Simulation summary

SrCa2BiN3 (C2/m, #12)
functional: DFT (r2SCAN)
net spin moment: 0.0 μ_B/atom

Ge2TaSe4 (Pbam)
functional: r2SCAN+rVV10
net spin moment: 0.0 μ_B/atom

MgBe5N4 (R3m, #160)
functional: DFT (r2SCAN)
net spin moment: 0.0 μ_B/atom

Hf6CrMn3Ga2N2 (R-3m)
functional: DFT (r2SCAN)
net spin moment: 0.0 μ_B/atom

Zr6Nb3C2N7 (P-6m2)
functional: DFT (r2SCAN)
net spin moment: 0.0 μ_B/atom

LuMnC2 (P63/mmc, #194)
functional: DFT (PBEsol)
net spin moment: 0.4 μ_B/atom

MgMn3O4 (P63mc, #186)
functional: r2SCAN+U
net spin moment: 0.0 μ_B/atom

Nb4Mn6BeZn (P-3m1)
functional: DFT (r2SCAN)
net spin moment: 0.0 μ_B/atom

Cs5Ge2TeS6 (C2/m, #12)
functional: DFT (r2SCAN)
net spin moment: 0.0 μ_B/atom

BiRuTaO7 (P1, #1)
functional: r2SCAN+rVV10
net spin moment: 0.0 μ_B/atom

Sr4Ca2PbSnO2 (P4/mmm, #123)
functional: DFT (r2SCAN)
net spin moment: 0.0 μ_B/atom

BaTi5Al3 (P21/m)
functional: DFT (r2SCAN)
net spin moment: 0.0 μ_B/atom

Li2CaMgAs2 (F-43m, #216)
functional: hybrid DFT (HSE06)
net spin moment: 0.0 μ_B/atom

ZnNi3S4 (Pm-3n)
functional: r2SCAN+rVV10
net spin moment: 0.0 μ_B/atom

AgCu2AsS4 (I-4, #82)
functional: r2SCAN+rVV10
net spin moment: 0.0 μ_B/atom

WMo3N6 (R3, #146)
functional: DFT (r2SCAN)
remark: the magnetic order is undecided
net spin moment: 0.0 μ_B/atom

YGe3N5 (C2, #5)
functional: DFT (r2SCAN)
net spin moment: 0.0 μ_B/atom

ZrCoNi4 (F-43m)
functional: DFT (r2SCAN)
net spin moment: 0.4 μ_B/atom

ZnMn3Te4 (P4/nmm, #129)
functional: r2SCAN+rVV10
net spin moment: 0.0 μ_B/atom

Y3MgSn2 (P21/m, #11)
functional: DFT (r2SCAN)
remark: the magnetic order is undecided
net spin moment: 0.2 μ_B/atom

CsAuCd2 (R3m)
functional: DFT (r2SCAN)
net spin moment: 0.0 μ_B/atom

SrCu4O3 (I41/amd, #141)
functional: DFT (r2SCAN)
net spin moment: 0.0 μ_B/atom

CuCoF3 (P21/c)
functional: r2SCAN+U
remark: the magnetic order is undecided
net spin moment: 0.0 μ_B/atom

alpha-PbO2-type SnO2 (Pbcn, #60)
functional: r2SCAN+rVV10
net spin moment: 0.0 μ_B/atom

FeCuC (P3m1, #156)
functional: DFT (r2SCAN)
net spin moment: 0.0 μ_B/atom

ZnS (P6422)
functional: DFT (r2SCAN)
net spin moment: 0.0 μ_B/atom

SnBi (Fm-3m, #225)
functional: r2SCAN+rVV10
net spin moment: 0.0 μ_B/atom

MoCo3Ni3 (P21/m, #11)
functional: DFT (r2SCAN)
remark: the magnetic order is undecided
net spin moment: 0.8 μ_B/atom

Cs2TlIn2 (I4/mmm, #139)
functional: r2SCAN+rVV10
net spin moment: 0.0 μ_B/atom

Ti4Mn2C (Fd-3m)
functional: DFT (r2SCAN)
net spin moment: 0.3 μ_B/atom

Ti2TaVN6 (P4mm, #99)
functional: DFT (r2SCAN)
remark: the magnetic order is undecided
net spin moment: 0.0 μ_B/atom

Co2Ti3N3 (I4/mmm, #139)
functional: DFT (r2SCAN)
net spin moment: 0.4 μ_B/atom